rev-vdW-DF2 predicts that solid Ti(C13H19)2 (C13H19 has SMILES C=C(C)[CH-]C1=CCC2CC1C2(C)C) (molecular crystal, P212121, Z = 8 (primitive cell)) has a density of 1.223 g/cm³, a shortest lattice constant of 12.084 Å, a middle lattice constant of 14.943 Å and a longest lattice constant of 23.978 Å. r2SCAN+rVV10 gives anion-substituted t-phase ZrO₂ (P42/nmc) with 1.56% N and 1.56% H on anion sites (unstrained Zr₃₂O₆₂NH supercell) a density of 6.073 g/cm³ and an effective polar phonon frequency of 217 cm-1.